Calculated properties

[DFT-r2SCAN] bismuth chromium selenide (BiCr₄Se₈) [R-3m]: plasma frequency = 1.38 eV, Fermi-surface rms average of v_F = 2.10 ×10⁵ m/s, electrical resistivity times electron MFP = 61.7 ×10⁻¹⁶ Ω m², lowest free-carrier plasma energy = 0.99 eV, ω_p,max = 1.53 eV, resistivity–mean free path product along the best axis = 48.7 ×10⁻¹⁶ Ω m²
[DFT-r2SCAN] scandium palladium carbide (Sc₆PdC₄) [Cmcm]: plasma frequency = 2.28 eV, Fermi-surface rms average of v_F = 4.67 ×10⁵ m/s, electrical resistivity times electron MFP = 47.5 ×10⁻¹⁶ Ω m², lowest free-carrier plasma energy = 0.15 eV, ω_p,max = 3.93 eV, resistivity–mean free path product along the best axis = 16.0 ×10⁻¹⁶ Ω m²